Calculated properties

L21 Co2MnGa, Ga(Co)^{0} defect, 32 atoms per supercell by DFT-LDA → density of states within about 0.4 eV of the Fermi level 0.678 states/eV per atom, spin polarisation near the Fermi level 52.91 %, net spin moment of the cell 32.39 μB, largest spin moment on one atom 2.549 μB